Compound	Space group	Theory	Result	experimental value
anglesite (plumbous sulfate)	-	r²SCAN shifted to the HSE06 gap + SOC	refractive index at 589 nm (along a) 1.95; refractive index at 589 nm (along b) 1.92; refractive index at 589 nm (along c) 1.93	refractive index 1.88 (anglesite, at 589 nm, single value), refractive index 1.9 (anglesite, at 589 nm)
orthorhombic As1 F5 Sr1	Pbcm	r²SCAN shifted to the HSE06 gap	refractive index at 589 nm (along a) 1.57; refractive index at 589 nm (along b) 1.57; refractive index at 589 nm (along c) 1.63	-
rhombohedral N2 Sr1 Th1	R-3m	r²SCAN shifted to the HSE06 gap	refractive index at 589 nm (across c) 2.99; refractive index at 589 nm (along c) 2.66	-
Na2LaPuSe4	P2/m	r²SCAN+rVV10 shifted to the HSE06 gap	refractive index at 589 nm (nearly perpendicular to the bc plane) 2.26; refractive index at 589 nm (along b) 2.47; refractive index at 589 nm (at 4° from c) 2.48	-
trigonal Ag1 Te2 Y1	P3m1	r²SCAN+rVV10 shifted to the HSE06 gap	refractive index at 589 nm (across c) 3.44; refractive index at 589 nm (along c) 3.39	-
trigonal Al1 F6 Mn1 Na1	P-31c	r²SCAN+U shifted to the HSE06 gap	refractive index at 589 nm (across c) 1.42; refractive index at 589 nm (along c) 1.41	-
orthorhombic B1 Cr1 O4 Sn1	Pnma	r²SCAN+U shifted to the HSE06 gap	refractive index at 589 nm (along a) 2.10; refractive index at 589 nm (along b) 2.30; refractive index at 589 nm (along c) 2.18	-
rhombohedral Ca4 Cd1 F10	R-3m	r²SCAN shifted to the HSE06 gap	refractive index at 589 nm (across c) 1.50; refractive index at 589 nm (along c) 1.49	-
triclinic C4H7NO6P2S2	P-1	r²SCAN+rVV10 shifted to the HSE06 gap	refractive index at 589 nm (at 20° from a) 1.66; refractive index at 589 nm (at 47° from c) 1.84; refractive index at 589 nm (at 23° from b) 1.99	-
monoclinic C10H18O6	P21/c	r²SCAN+rVV10 shifted to the HSE06 gap	refractive index at 589 nm (along b) 1.61; refractive index at 589 nm (at 29° from c) 1.62; refractive index at 589 nm (at 30° from a) 1.64	-
triclinic CdGaF5·7H2O	P-1	r²SCAN+rVV10 shifted to the HSE06 gap	refractive index at 589 nm (at 11° from a) 1.45; refractive index at 589 nm (at 33° from c) 1.45; refractive index at 589 nm (at 52° from b) 1.47	-
triclinic C12H16N6O10	P-1	r²SCAN+rVV10 shifted to the HSE06 gap	refractive index at 589 nm (at 51° from a) 1.51; refractive index at 589 nm (at 33° from c) 1.87; refractive index at 589 nm (at 29° from b) 1.91	-
TiTaVO6	P42nm	r²SCAN+U shifted to the HSE06 gap	refractive index at 589 nm (across c) 2.37; refractive index at 589 nm (along c) 2.48	-
monoclinic Ca1 F5 Y1	C2/c	r²SCAN shifted to the HSE06 gap	refractive index at 589 nm (at 40° from a) 1.51; refractive index at 589 nm (along b) 1.54; refractive index at 589 nm (at 44° from c) 1.54	-
monoclinic C6H18CaN2O7	C2/c	r²SCAN+rVV10 shifted to the HSE06 gap	refractive index at 589 nm (at 53° from c) 1.51; refractive index at 589 nm (along b) 1.57; refractive index at 589 nm (at 33° from a) 1.62	-
monoclinic O4 Rb2 Sm1 Tb1	P2/m	r²SCAN shifted to the HSE06 gap	refractive index at 589 nm (perpendicular to the ab plane) 1.82; refractive index at 589 nm (along b) 1.90; refractive index at 589 nm (along a) 1.90	-
monoclinic Ac1 As4 Ba2 Pa1	P2/m	r²SCAN shifted to the HSE06 gap + SOC	refractive index at 589 nm (at 39° from a) 3.16; refractive index at 589 nm (along b) 3.22; refractive index at 589 nm (at 20° from c) 3.24	-
monoclinic B3 F2 Li1 Nd6 O13	C2/c	r²SCAN shifted to the HSE06 gap	refractive index at 589 nm (along b) 1.83; refractive index at 589 nm (at 5° from a) 1.83; refractive index at 589 nm (nearly perpendicular to the ab plane) 1.86	-
monoclinic K2 O2 S2 U1	C2/m	r²SCAN shifted to the HSE06 gap	refractive index at 589 nm (at 18° from a) 1.95; refractive index at 589 nm (at 12° from c) 2.20; refractive index at 589 nm (along b) 2.53	-
orthorhombic Ba2 Ge1 Se4	Ama2	r²SCAN+rVV10 shifted to the HSE06 gap	refractive index at 589 nm (along a) 2.50; refractive index at 589 nm (along b) 2.44; refractive index at 589 nm (along c) 2.53	-
monoclinic C10H20O2	P21	r²SCAN+rVV10 shifted to the HSE06 gap	refractive index at 589 nm (at 31° from a) 1.57; refractive index at 589 nm (along b) 1.58; refractive index at 589 nm (at 56° from c) 1.58	-
K2VBr6	C2/m	r²SCAN+U+rVV10 shifted to the HSE06 gap	refractive index at 589 nm (at 5° from c) 1.87; refractive index at 589 nm (nearly perpendicular to the bc plane) 2.59; refractive index at 589 nm (along b) 2.59	-
Fe(NH3)2PO4	Pnma	r²SCAN+U shifted to the HSE06 gap	refractive index at 589 nm (along a) 1.72; refractive index at 589 nm (along b) 1.78; refractive index at 589 nm (along c) 1.72	-
monoclinic Bi1 Fr1 O2	C2/c	r²SCAN+rVV10 shifted to the HSE06 gap	refractive index at 589 nm (along b) 1.99; refractive index at 589 nm (nearly perpendicular to the bc plane) 2.03; refractive index at 589 nm (at 5° from c) 2.16	-
monoclinic Er1 I6 Tl3	C2	r²SCAN+rVV10 shifted to the HSE06 gap	refractive index at 589 nm (at 35° from c) 2.25; refractive index at 589 nm (at 12° from a) 2.35; refractive index at 589 nm (along b) 2.38	-
rhombohedral Nd2(C3H2O6)3·6H2O	R32	r²SCAN+rVV10 shifted to the HSE06 gap	refractive index at 589 nm (across c) 1.57; refractive index at 589 nm (along c) 1.53	-
LiLaSbH	P4/nmm	r²SCAN shifted to the HSE06 gap + SOC	refractive index at 589 nm (across c) 4.29; refractive index at 589 nm (along c) 3.67	-
Li2GeS3	Cmc21	r²SCAN shifted to the HSE06 gap	refractive index at 589 nm (along a) 2.21; refractive index at 589 nm (along b) 2.17; refractive index at 589 nm (along c) 2.24	-
monoclinic Cl4 F2 Re1 Tl2	C2/m	r²SCAN+rVV10 shifted to the HSE06 gap	refractive index at 589 nm (at 45° from c) 1.96; refractive index at 589 nm (nearly perpendicular to the ac plane) 2.13; refractive index at 589 nm (at 35° from a) 2.17	-
monoclinic La6 O5 S8 Ti2	P21/m	r²SCAN shifted to the HSE06 gap	refractive index at 589 nm (along b) 2.63; refractive index at 589 nm (at 22° from a) 2.65; refractive index at 589 nm (at 15° from c) 2.71	-
orthorhombic Ce2 Ga1 Li1 S5	Cmc21	r²SCAN shifted to the HSE06 gap	refractive index at 589 nm (along a) 2.64; refractive index at 589 nm (along b) 2.46; refractive index at 589 nm (along c) 2.54	-
LiCuPdO4	Imma	r²SCAN shifted to the HSE06 gap	refractive index at 589 nm (along a) 2.70; refractive index at 589 nm (along b) 2.72; refractive index at 589 nm (along c) 2.72	-